| formula | symmetry | system | method | remark | result | observed |
|---|---|---|---|---|---|---|
| BeZnO2 | Pmn2_1 | -3% biaxial strain parallel to (001), zero out-of-plane strain | SevenNet-l3i5 (machine-learned potential) | - | E_strained − E_unstrained 22.14 meV atom⁻¹; average of the two in-plane principal stresses (tension taken as positive) -13.48 GPa | - |
| rock-salt CaO | - | at p = 12 GPa | DFT (r2SCAN) | - | temperature of fusion (T_fus) 4008 K | CaO (Fm-3m): melting point = 2927 °C (adopted intermediate of three solar-furnace measurements, uncertainty 50 K) |
| Zr2TiGeO8 | Cm | -3.6% biaxial strain parallel to (010), zero out-of-plane strain | DFT-PBEsol | doubtful | electron band mass 3.86 m_0 | - |
| Pd2BiSn | P-6m2 | - | DFT-PBE | - | volume per atom 22 Å^3/atom | - |
| Ti2HfCN2 | P3m1 | +2% uniaxial strain along [0001] | DFT-PBE | - | average lateral strain -0.471 % | - |
| PbSnO3 | P4mm | - | DFT-PBEsol | - | minimum optical phonon frequency ω_min at the Γ point (imaginary modes negative) -63.26 cm^-1; mean clamped-ion dielectric constant 5.921 | - |
| Bi3InSeTe5 | Cm | - | DFT-PBEsol | - | enthalpy of formation -0.2 eV/atom | - |
| H2CdO2 | Cm | +2% uniaxial strain along [100], other dimensions held | DFT-PBEsol | - | average nearest-neighbor distance 1.251 angstrom; longest O–neighbour distance in the first coordination sphere 1.014 angstrom | - |
| WNbMo2 | Fm-3m | - | DFT-PBE | doubtful | density of states at the Fermi level 0.464 states/eV per atom; average electron speed at the Fermi level 7.234 10⁵ m/s | - |
| SI2 | P4_2/mnm | - | MACE-MPA-0+D3(BJ) (machine-learned potential) | - | elastic tensor component C11 0.11 GPa; elastic tensor component C12 14.08 GPa; elastic tensor component C13 0.73 GPa; elastic tensor component C33 55.84 GPa; elastic tensor component C44 1.51 GPa | - |
| ordered Hf0.25Zr0.5Ti0.25O2 | Cmm2 | (001)-plane biaxial strain: -1.5% | DFT (r2SCAN) | - | lattice parameter a 6.661 angstrom; lattice parameter b 6.672 angstrom; cell length c 6.421 angstrom; crystallographic density Dx 6.248 g cm⁻³; average nearest-neighbor distance 2.009 angstrom; shortest center-to-vertex distance in the O coordination polyhedron 1.968 angstrom | - |
| Nb3AlN4 | Pm-3m | - | DFT-PBEsol | - | DOS within ~0.2 eV of EF 0.524 states/eV per atom | - |
| TiO2 | P3221 | -2.4% biaxial strain in the (11-20) plane | GFN1-xTB (tight binding) | - | E_strained − E_unstrained 2.694 meV atom⁻¹; average of the two in-plane principal stresses (tension taken as positive) -0.394 GPa | - |
| B1 PbTe | - | (110)-plane biaxial strain: -1.5% | MACE-MPA-0 (machine-learned potential) | - | E_strained − E_unstrained 3.559 meV atom⁻¹; average of the two in-plane principal stresses (tension taken as positive) -1.094 GPa | - |
| ZnCd5Te6 | P31m | - | DFT-PBE | - | mh* (harmonic average over directions) 0.197 m_0 | - |
| orthorhombic InS | Pnnm | (001)-plane biaxial strain: -2.25% | PW91 | doubtful: it includes the strain energy of another functional's geometry | E_strained − E_unstrained 25.36 meV atom⁻¹ | - |
| rutile-type RuO2 | - | - | SevenNet-0 (machine-learned potential) | - | minimum optical phonon frequency ω_min at the Γ point (imaginary modes negative) 138.1 cm^-1 | - |
| ordered InCl0.5Br0.5 | - | two-dimensional structure, biaxial in-plane strain ε = +1% | DFT-PBEsol | - | calculated energy band gap 2.1 eV | - |
| half-Heusler TiCoAs | - | - | hybrid DFT (HSE06) | - | calculated energy band gap 1.8 eV | - |
| InGaNSb | Pmc2_1 | +1% strain applied along the [001] axis | DFT (r2SCAN) | - | lattice parameter a 3.972 angstrom; lattice parameter b 6.867 angstrom; cell length c 6.248 angstrom; crystallographic density Dx 6.242 g cm⁻³; average nearest-neighbor distance 2.210 angstrom; shortest center-to-vertex distance in the Sb coordination polyhedron 2.626 angstrom | - |
| B2 MnHg | - | (111)-plane biaxial strain: +1.5% | DFT-PBE | - | lattice parameter a 3.334 angstrom; crystallographic density Dx 11.45 g cm⁻³; average nearest-neighbor distance 2.844 angstrom; shortest center-to-vertex distance in the Mn coordination polyhedron 2.844 angstrom; longest Mn–neighbour distance in the first coordination sphere 2.902 angstrom; relative change in the (111) interplanar spacing -0.746 % | unstrained MnHg (CsCl type, Pm-3m): a = 3.316 Å |
| ordered In0.5Ga0.5P0.5As0.5 | R3m | - | PET-OMat-S (machine-learned potential) | without LO-TO splitting | top zone-centre optical mode 304 cm^-1 | - |
| ordered Mg0.5Zn0.5O | P-3m1 | +2.4% strain applied along the [11-20] axis | DFT (r2SCAN) | without LO-TO splitting | top zone-centre optical mode 658 cm^-1 | - |
| Pb5CdTe6 | C2/m | +3% strain applied along the [010] axis | DFT-PBE | without LO-TO splitting | top zone-centre optical mode 111 cm^-1 | - |